Simulation summary

Crystal  Symmetry  Case  Functional  Remark  Result
TcAgO3  No. 216  -  r2SCAN  -  maximum local magnetic moment 1.10 μ_B; magnetisation μ0M 0.00 T; magnitude of the spin polarisation of the Fermi-level density of states 0.00 %; magnetic energy difference ΔE = E_other − EFM (lowest-energy other order) -8.9 meV per magnetic atom
Ru4Nd3CaO12  No. 6  (021) surface  r2SCAN  -  specific surface energy 1.54 J m-2
Cs2TaNbN4  I-4  (101) surface  r2SCAN  may be polar  specific surface energy 1.25 J m-2
Zn14Mg9Cu2Te24  No. 6  -  r2SCAN  -  crystal density 4.95 g/cm3; energy relative to competing phases 37 meV per atom; cohesive energy per atom 2.69 eV per atom
In5Se7  No. 148  -  r2SCAN+rVV10  -  atomic volume 25.5 Å^3/atom
Cu2Ni3Sc  No. 65  (201) surface, without spin polarization  r2SCAN  -  work function φ 4.43 eV
Ti2W2Pt2C3  P-3m1  (0001) surface  r2SCAN  -  specific surface energy 1.59 J m-2
Ni6OsZn  Fm-3m  (110) surface  r2SCAN  -  work function φ 4.55 eV
Ga2Ni  No. 139  element: Ni, hole: whole  r2SCAN, with a whole hole  -  Ni K-edge energy at the first inflection point (full core hole) 8341.0 eV; Ni K-edge first-peak energy with a full core hole 8358.6 eV; Ni K-edge XANES first-peak cross section (full core hole) 0.027 Mb; Ni K-edge XAS energy at maximum intensity, E_max (FCH) 8358.6 eV
GaRu3As2  No. 62  -  r2SCAN+rVV10  -  rigidity modulus 92 GPa; elastic modulus 240 GPa
Si2TeO7  No. 205  -  r2SCAN  -  magnetic moment 0.00 μ_B/atom
GaIn3Pd3Rh  No. 129  -  r2SCAN  -  atomic volume 16.4 Å^3/atom
Y15Ge32  P321  -  r2SCAN  -  bulk elastic modulus 76 GPa
V4Au2C3  P-6m2  -  r2SCAN  -  bulk elastic modulus 223 GPa
InPdSb  No. 216  -  r2SCAN  -  calculated electronic band gap 0.00 eV
Na4Ga3Ge3O12(OH)  P63  -  r2SCAN  -  magnetic moment 0.00 μ_B/atom
hexagonal CoNiP  P-62m  (30-32) surface, no spin  r2SCAN  -  specific surface energy 2.11 J m-2
Sc2Sr4O6Te  No. 139  -  r2SCAN+rVV10  -  bulk elastic modulus 89 GPa
W8Ta3Na3N16  No. 166  -  r2SCAN+rVV10  -  ΔHf -0.75 eV per atom
Na3ScIr2Te6  C2/m  -  r2SCAN+rVV10  -  magnetic moment 0.00 μ_B/atom
GaMnN2  No. 115  -  r2SCAN  -  rigidity modulus 65 GPa; elastic modulus 173 GPa
UReB4  P2/m  -  r2SCAN  -  atomic volume 10.3 Å^3/atom
CuPd3RhSc4Lu  No. 129  -  r2SCAN  -  bulk elastic modulus 113 GPa
Mo2TaTe5I  No. 59  orbitals: I Mo Ta Te  r2SCAN+rVV10  -  exfoliation energy 23.3 meV/Å²; proportion of iodine s states at the top of the valence band of a free-standing single layer 0.00 %; I p contribution to the monolayer valence band maximum 2 %; proportion of molybdenum s states at the top of the valence band of a free-standing single layer 0.00 %; contribution of molybdenum d orbitals to the top of the valence band of an isolated single layer 54 %; proportion of tantalum s states at the top of the valence band of a free-standing single layer 0.00 %
NbNaN2  No. 166  -  HSE06  -  calculated electronic band gap 1.97 eV
CuLa3SiSe7  No. 173  -  r2SCAN+rVV10  -  ΔHf -1.70 eV per atom
Hf2N2Po  No. 11  -  HSE06  -  calculated electronic band gap 1.30 eV
Au2Ag  No. 71  dilute-limit Se incorporation  r2SCAN  -  solution energy of Se on the Au site 0.74 eV; E_sol(Se_Au) at the solubility limit 0.99 eV; volume change per Se atom substituting for Au 4.4 Å^3; binding energy between a vacancy and substitutional selenium on the gold site 0.34 eV
BeCdTe2  No. 29  -  r2SCAN+rVV10  -  bulk elastic modulus 51 GPa
AuYO2  No. 166  -  HSEsol  -  ΔHf -2.37 eV per atom
Al5Ag3S9  No. 4  (100) surface  r2SCAN+rVV10  -  E_vac − E_VBM 6.21 eV
Rb2NO2Br  No. 38  -  r2SCAN  -  STH level depth 3.28 eV; self-trapped hole (STH) binding energy 1.54 eV